## single Ni adatom on the Nb(100) surface
r2SCAN+rVV10 results
energy change when the adatom swaps with a surface atom: 0.761 eV

## single Pb adatom on the Fe(100) surface
RPBE results
energy change when the adatom swaps with a surface atom: 0.661 eV

## a single Re adatom on Ni(100)
RPBE results
remark: the adatom is metastable, as it's lower once it enters or rearranges the surface
energy change when the adatom swaps with a surface atom: -1.268 eV